DFT results

| Crystal | Symmetry | System | Theory | Mean transverse strain [%] |
|---|---|---|---|---|
| GeSi<sub>2</sub> | I-4m2 | -1.2% strain applied along the [001] axis | r2SCAN | 0.325 |
| W<sub>3</sub>MoSe<sub>2</sub>Te<sub>6</sub> | P3m1 | +1.2% strain applied along the [1-100] axis | r2SCAN+rVV10 | -0.235 |
| ScAl<sub>2</sub>N<sub>3</sub> | I-4m2 | +1% strain applied along the [001] axis | r2SCAN | -0.372 |
| CsY<sub>2</sub>TlSe<sub>4</sub> | P-6m2 | +0.5% strain applied along the [0001] axis | r2SCAN | -0.122 |
| lithium niobate-type magnesium titanate | - | +1% strain applied along the [11-20] axis | r2SCAN | -0.278 |
| BeO | P42/mnm | +1% uniaxial strain along [001] | r2SCAN | -0.233 |
| In<sub>4</sub>Ga<sub>2</sub>As<sub>3</sub>Sb<sub>3</sub> | P3m1 | -1% strain applied along the [1-100] axis | r2SCAN | 0.258 |
| CaLa2Ga3 | P4/mmm | +2.4% uniaxial strain along [001] | r2SCAN | -0.974 |